Computed values

hydrogen interstitial near the interface between monoclinic HfO₂(001) and amorphous SiO₂, distance to interface 1 = 0.5 Å, in a-SiO₂, CN(O) = 1 at q = +1, CN(Hf) = 2 at q = -1 by HSE06 (remark: one site in one model; shallow levels aren't counted; its depth differs with its charge) -> favoured charge state with the Fermi level at the valence band edge of monoclinic HfO₂ 1 e, lowest-formation-energy charge state for EF at the conduction band edge of m-HfO₂ -1 e